[r2SCAN+U+rVV10] RbCrBrCl2 (Ibam, No. 72): volume per atom = 26 Å3/atom
[DFT-r2SCAN] NaCaIrH6 (F-43m, No. 216): ρ = 4.70 g/cm3, energy above the convex hull of competing phases = -59 meV per atom, E_coh per atom = 3.35 eV/atom